Calculated properties

Crystal & Space group & Case & Functional & Remark & Result \\
\hline
tetragonal TiGeO$_{4}$ & I4$_{1}$md & gallium substituting for germanium, 1 in 8 & LMBJ & - & calculated widest gap near the Fermi level 3.093 eV; calculated gap between filled and empty levels 0.000 eV \\
Cu3GeO4 & - & (010) film, about 11 Å thick (on the ordered crystal's own axes), with Se for the outermost O & HSE12s & - & calculated band gap 0.0 eV \\
PtPd2Ge4 & R-3m & - & r2SCAN & - & volume 18 Å³ per atom \\
Ti2NbIn & Fm-3m & (110) surface, 11.6 Å film & HSE06 & - & calculated band gap 0.0 eV \\
CaLaPd2P2 & C2/m & - & PBEsol & - & density of states within about 0.4 eV of the Fermi level 0.301 states/eV per atom \\
Zr3S4Te2 & P3m1 & neutral S vacancy (site 2 of 4), 36-atom cell, from the pure elements & r2SCAN+D3(BJ) & - & formation energy 4.4 eV \\
SrCaGaSi & Amm2 & Ta substituting for Ca, 1 in 7 & MACE-MPA-0 (machine-learned potential) & - & substitution energy 2.3 eV \\
trigonal LaMg$_{2}$As$_{2}$ & P$\bar{3}$m1 & strontium substituting for lanthanum, 1 in 9 & PBEsol & - & density of states within about 0.4 eV of the Fermi level 0.347 states/eV per atom \\
triclinic GaIn$_{2}$As$_{2}$Sb & P1 & zinc substituting for gallium (next to 3 As and 1 Sb), 1 in 6 & HSE06 & - & calculated gap between filled and empty levels 0.000 eV \\
(10$\bar{1}$0) hexagonal ZnLaMg surface & P$\bar{6}$2m & 6.4 Å film & r2SCAN & doubtful & density of states within about 0.2 eV of the Fermi level 0.996 states/eV per atom \\
In3Al3NP5 & P3m1 & Fe substituting for Al (site 1 of 3), 1 in 9 & r2SCAN & doubtful: the moment doesn't fit the electron count, so bands are partly filled on this k-mesh & net spin moment of the cell 4.885 μB; largest spin moment on one atom 3.602 μB \\
TiCo4Al3 & I4/mmm & neutral Al-on-Ti antisite, 32-atom cell & r2SCAN & - & mean outward shift of the defect site's first shell of neighbours -0.017 Å; largest shift of a host atom 0.023 Å \\
monoclinic Ga$_{3}$In$_{3}$S$_{2}$Te$_{4}$ & Cm & lead substituting for gallium (site 2 of 3), 1 in 9 & r2SCAN+SOC & - & calculated widest gap near the Fermi level 0.752 eV; calculated gap between filled and empty levels 0.000 eV \\
Fe8Co2Si & C2/m & (100) surface, 6.9 Å film & PBEsol & - & work function 4.5 eV \\
Mn2Zr2CGe2 & I4/mmm & (100) surface, 5.7 Å film & PBEsol & - & surface energy 2.1 J/m² \\
hexagonal Y$_{2}$TeS & P6$_{3}$/mmc & nitrogen substituting for sulfur, 1 in 8 & HSE06 & - & substitution energy 1.6 eV \\